Calculated properties

Compound  Case  Functional  Remark  Result
freestanding HfO₂ membrane with (-101) faces and 8 cation layers, derived from the monoclinic P21/c polymorph  at -1.5% biaxial strain, bare  PBEsol on r2SCAN+rVV10 geometries  not checked against measurements  surface energy (mean of both faces, relative to the equally strained crystal) 1.50 J m⁻²; relative energy (unstrained monoclinic P21/c bulk taken as zero) 408.0 meV per cation; ΔE_bulk of the parent crystal at the same strain vs. the strain-free m-phase (P21/c) 15.0 meV per cation; absolute value of the vacuum-level discontinuity across the film 0.00 eV
COH* → CO* + H* on Al/Ir-terminated IrAl(110)  -  RPBE//rev-vdW-DF2  not checked against measurements  ΔE of reaction with adsorbates at infinite separation -1.59 eV
bare anatase TiO2(101)  etch step CCl4(g) → CCl3 (near the surface, with no covalent bond to it) + Cl (on 1 Ti), where the CCl3 is held as a cation (CCl4 breaking its C-Cl bond), 1.16 nm² cell  transition-state theory on rev-vdW-DF2//r2SCAN+rVV10  not checked against measurements; the saddle may be that of another motion  log10 of the reaction rate per free site (s⁻¹) from the gas at 1 Torr and 25 °C -11.6; log10 of the reaction rate per free site (s⁻¹) from the gas at 1 Torr and 250 °C -5.7; log10 of the reaction rate per free site (s⁻¹) from the gas at 1 Torr and 600 °C -2.3; log10 of the rate constant (s⁻¹) from the adsorbed state at 25 °C -7.5; log10 of the rate constant (s⁻¹) from the adsorbed state at 250 °C 1.4; log10 of the rate constant (s⁻¹) from the adsorbed state at 600 °C 6.1
Co-doped Σ5 (210)[001] symmetric tilt grain boundary in fcc Ir  substituting for Ir, 1.21 solute atoms per nm²  r2SCAN + Landauer transport  this method missed its lab check on pure metals' clean boundaries; what a magnetic solute adds depends strongly on the functional; may not be converged  impurity-induced excess boundary resistance (resistance × area) 0.062 fΩ m²; ASR (area-specific resistance) 0.517 fΩ m²; mean electron reflection probability 51.5 %; G/A (Landauer) 0.9955 ×10¹⁵ S/m²
(Zn, Ti)-codoped w-GaN with Zn on 25% and Ti on 25% of cation sites  stress-free, one quasi-random Ga24Zn12Ti12N48 cell  DFT (PBEsol)  the same calculation in r2SCAN+rVV10 missed its lab check  high-frequency dielectric constant perpendicular to the c axis 7.15; high-frequency dielectric constant parallel to the c axis 7.41
Zr_Mo point defect in suspended monolayer 2H-MoTe₂  -  rev-vdW-DF2  such values missed their lab check  transition level ε(+1/0) measured from the VBM -0.23 eV; transition level ε(+1/0) measured down from the CBM 1.33 eV; defect level ε(+1/0) with respect to the vacuum level -5.31 eV; transition level ε(0/−1) measured from the VBM 0.39 eV; transition level ε(0/−1) measured down from the CBM 0.72 eV; defect level ε(0/-1) with respect to the vacuum level -4.69 eV
clean Mo(110) surface  F atom (bonded to 3 Mo of the surface; one of 3 alike) of reacted ClF3 (split into Cl (on Mo) and 3 × F (on Mo)), coverage 0.89 per nm²  r2SCAN ΔSCF on r2SCAN+rVV10 geometries  its lab check passed, but had no case like this; other products may be lower  F 1s core-level binding energy relative to E_F (calibrated against one experimental peak) 684.63 eV
reaction Al(MeCp)(CH3)2* → Al(MeCp)(CH3)* + CH3* on Al/Sc-terminated Al3Sc(111)  -  r2SCAN+rVV10//rev-vdW-DF2  the same calculation in rev-vdW-DF2 missed its lab check  reaction barrier measured from the adsorbed reactant 0.46 eV; transition-state energy relative to the gas-phase reactant -1.07 eV
SiHOH* dissociation to SiOH* + H* over the hexagonal MoSi₂(10-11) surface with Si termination  -  harmonic transition-state theory on rev-vdW-DF2  this method missed its lab check on barriers; the saddle has no imaginary mode on a rigid slab  log10 k_fwd (s⁻¹) at 200 °C 11.5; log10 k_fwd (s⁻¹) at 300 °C 11.9; log10 k_fwd (s⁻¹) at 400 °C 12.2; log10 of the site-normalized backward rate constant in s⁻¹ at unit coverages, 300 °C 8.5
amorphous SiC:H dielectric whose H atomic fraction is 42% (represented by Si₄₀C₄₄H₆₀)  reaction Si-Si + HF → Si-F + H-Si of one molecule with one Si-Si bond, at one 2.49 Å bond picked for a low product, with the attacked Si bonded to 1 H, 2 C and 1 Si, and the leaving Si to 3 C and 1 Si at angles of 98°, 107° and 135° to the bond  r2SCAN on r2SCAN+rVV10 geometries  the same calculation in r2SCAN+rVV10 missed its lab check on reaction energies; the glass is a bond-switching model  ΔE_r with respect to the isolated gas molecule and the empty glass host (exothermic if < 0) -2.04 eV
3C-SiC crystal (F-43m) with 1.8×10²¹ gallium atoms per cubic centimeter incorporated on 3.7% of its carbon sites  periodic array of neutral dopants, at the undoped r2SCAN lattice  DFT (r2SCAN)  not checked against measurements  mean lattice strain Δa/a on cell relaxation 1.017 %; linear lattice dilation per unit dopant density 5.68 Å³; calculated bandgap variation arising from impurity-induced lattice strain alone 0.020 eV
hydroxylated monoclinic ZrO₂(-111) with terminal OH, bridging OH and H₂O densities of 2.3, 2.3 and 2.3 nm⁻² respectively  band of the torsion of OH2 bonded to Zr (3 modes per cell), 1.3 nm² cell  DFT (PBEsol)  not checked against measurements  surface-normal component of the infrared intensity per cell 41 km/mol